Formula & Space group & System & Theory & Remark & Result \\
\hline
GaAs & - & rhenium dopant on a gallium site & HSE06 hybrid DFT & spin-orbit coupling matters here, and is left out; less sure for a partly filled d or f shell & transition level above valence band (+1/0) 0.25 eV; transition level below conduction band (+1/0) 1.11 eV \\
an extra Mg atom in amorphous SiO2 of ordinary density, built by bond switching & - & mean over cells' lowest sites & r2SCAN+rVV10 on r2SCAN geometries & not checked against measurements; the glass is a bond-switching model & transition level above valence band (+2/0) 3.51 eV \\
Mo_i in amorphous AlN & - & mean over cells' lowest sites & PBEsol on r2SCAN geometries & not checked against measurements; a learned potential made the glass & transition level above valence band (+4/+3) 0.21 eV; transition level above valence band (+3/+2) 0.49 eV; transition level above valence band (+2/+1) 1.00 eV \\
Si & - & silver interstitial & HSE06 + a hydrogenic model with r2SCAN's band mass & a lower state may be missing; less sure for a partly filled d or f shell; this method missed its lab check & transition level above valence band (+1/0) 1.11 eV; transition level below conduction band (+1/0) 0.03 eV \\
wurtzite GaN & P63mc & interstitial Fe & DD-RSH-CAM & a lower state may be missing; less sure for a partly filled d or f shell; this method missed its lab check & transition level above valence band (+3/+2) 0.74 eV; transition level below conduction band (+3/+2) 2.90 eV; transition level above valence band (+2/+1) 2.70 eV; transition level below conduction band (+2/+1) 0.93 eV \\
3C-SiC & F-43m, #216 & scandium dopant on a carbon site & r2SCAN with HSE06 band edges & less sure for a partly filled d or f shell; this method missed its lab check & transition level above valence band (+2/+1) 1.14 eV; transition level below conduction band (+2/+1) 1.08 eV \\
interstitial sulfur atom inside an isolated WS2 monolayer (2H polytype) with both in-plane lattice constants expanded by 2% & - & - & r2SCAN+rVV10 & the carrier is lower when delocalised; the same atoms are lower as another defect; one charge is never the lowest in HSE06 (negative U); such values missed their lab check & transition level above valence band (0/-1) 1.98 eV; transition level below conduction band (0/-1) -0.51 eV; transition level relative to the vacuum level (0/-1) -3.83 eV \\
m-ZrO2 & - & sulfur dopant on an oxygen site, on the O site with 3 Zr neighbours at a mean 2.09 Å, net spin 1 μB at charge +5 and 0 μB at charge +4, in a metastable form at charge +4 & DD-r2SCAN & it has rearranged away from the named sites; one charge is never the lowest (negative U); an unsure charge correction; the host itself traps this carrier about as well & transition level above valence band (+5/+4) 0.91 eV; transition level below conduction band (+5/+4) 5.10 eV \\
Zn_i in amorphous Al2O3 & - & mean over cells' lowest sites & DD-PBE0 on r2SCAN geometries & not checked against measurements; a learned potential made the glass & transition level above valence band (+2/0) 4.90 eV \\
Pb2ZrTiO6 & R3m, #160 & silicon dopant on a lead site, on the 3a site with 9 O neighbours at a mean 2.77 Å & DD-RSH-CAM & - & transition level above valence band (+2/0) 3.17 eV; transition level below conduction band (+2/0) 1.21 eV \\
As_S defect in a free-standing 1T-ZrS2 monolayer & - & - & dielectric-dependent range-separated hybrid r2SCAN & such values missed their lab check & transition level above valence band (+2/+1) 1.05 eV; transition level below conduction band (+2/+1) 1.80 eV; transition level relative to the vacuum level (+2/+1) -6.45 eV; transition level above valence band (+1/-1) 1.29 eV; transition level below conduction band (+1/-1) 1.57 eV; transition level relative to the vacuum level (+1/-1) -6.22 eV \\
2H-WSe2 & P63/mmc, #194 & chromium dopant on a tungsten site & DD-RSH-CAM & less sure for a partly filled d or f shell; this method missed its lab check & transition level above valence band (0/-1) 0.87 eV; transition level below conduction band (0/-1) 0.63 eV \\